crystal, space group, functional, V/N [A^3/atom]
GeOSe, No. 5, r2SCAN+rVV10, 22.1
AcNa5O4, No. 12, DFT-r2SCAN, 14.7
AlCoFeRu, No. 216, DFT-r2SCAN, 12.4
NaPdS3U, No. 63, DFT-r2SCAN, 21.6
Bi6Y5Zr, No. 12, r2SCAN+rVV10, 30.2
Li2O3Ta, No. 70, DFT-r2SCAN, 9.5
Ir3Sc2Zn, No. 164, DFT-r2SCAN, 15.5
Ba2Ta5O9, P4/mmm, DFT-r2SCAN, 13.3
Ca2CoFe3O12Sr2, No. 6, r2SCAN+U, 11.1
BFeTa, No. 51, DFT-r2SCAN, 11.0
Au2CuIn3La3, No. 189, DFT-r2SCAN, 24.9
Rb2HgU3S8, Cm, r2SCAN+rVV10, 31.3